Simulation summary

According to DFT-r2SCAN, a (110) slab of CaWON2 [Pmc21] (O termination above N, from the bulk band edges) has an electron affinity χ of 4.1 eV.
At the r2SCAN+rVV10 level, a (001) slab of PdSiSe3 [C2/m] (Se termination above Si, from the bulk band edges) shows an electron affinity χ of 4.7 eV.
At the DFT-r2SCAN level, a (110) slab of Ba2ZnN2 [I4/mmm] (Ba2ZnN2 termination above Ba2ZnN2, from the bulk band edges) shows an electron affinity χ of 2.1 eV.
At the DFT-HSE06 level, a (010) slab of AgPtAsS2 [Cmc21] (Ag termination above S, from the bulk band edges) shows an electron affinity χ of 4.0 eV.
At the DFT-HSE06 level, a (110) slab of MgGa2V3O8 [C2/m] (Ga termination above 3 O, from the bulk band edges) shows an electron affinity χ of 3.7 eV.
At the DFT-HSE06 level, a (100) slab of Pd3PtS4 [P42/m] (half a plane of Pd termination above Pd and 2 S, from the bulk band edges) shows an electron affinity χ of 5.0 eV.
According to DFT-HSE06, the (11-1) surface of Cd2Ge2As3P [C2] (ending in CdAs over Ge, from the bulk band edges) has an electron affinity χ of 4.3 eV.
At the r2SCAN+U level, the (10-14) surface of VSiF6 [R-3] (ending in F over F and VSiF2, from the bulk band edges) shows an electron affinity χ of 2.1 eV.
At the DFT-HSE06 level, the (110) surface of YCu2O4 [I41/a] (ending in O over 2 Cu, from the bulk band edges) shows an electron affinity χ of 5.0 eV.
At the DFT-r2SCAN level, a (11-20) slab of calciotantite (CaTa4O11) (2 O termination above half a plane of O, 2 Ta, 2 O, Ta and 2 O, from the bulk band edges) shows an electron affinity χ of 4.0 eV.
At the DFT-r2SCAN level, a (110) slab of La4As2O3S6 [Iba2] (S termination above As and S, from the bulk band edges) shows an electron affinity χ of 3.5 eV.
At the DFT-HSE06 level, a (0001) slab of Bi4SnTe7 [P-3m1] (Te termination above Bi, Te and Sn, from the bulk band edges) shows an electron affinity χ of 4.4 eV.
At the DFT-HSE06 level, a (111) slab of Cu2ZnGeSe2S2 [Fmm2] (half a plane of Zn termination above S, from the bulk band edges) shows an electron affinity χ of 4.8 eV.
At the r2SCAN+rVV10 level, a (1-10) slab of NaP15 [P-1] (half a plane of P termination above 2 P, 2 P, P, half a plane of P and 2 P, from the bulk band edges) shows an electron affinity χ of 4.4 eV.
According to DFT-HSE06, a (111) slab of cubic lanthanum oxide [Ia-3] (3 O termination above 3 O and 3 O, from the bulk band edges) has an electron affinity χ of 1.0 eV. Experiment gives La2O3 (P-3m1) an electron affinity of 1.9 eV.
According to DFT-HSE06, a (100) slab of AgCuZrTe3 [C2/m] (Cu termination above Te, from the bulk band edges) has an electron affinity χ of 4.3 eV.